First-principles data

Measurements on bulk MgN2Si (Pna21) find a band gap of 5.6 eV (X-ray emission and absorption). According to HSE06@PBE, the MgN₂Si (112̄0) surface [R3m] (slab thickness = 4.6 Å) has a calculated energy band gap of 2.57 eV.

According to PBE, a (0001) film of Mg3Au (about 13 Å thick, with Ag for the outermost Mg) has a calculated energy band gap of 0.00 eV.

According to PBE, ordered Sc₀.₆In₀.₄N [C2/m] has a calculated energy band gap of 1.41 eV.

According to HSE06, a sheet of GeSb2Se2Te2 [R3m] (1 layer) has a calculated energy band gap of 0.88 eV.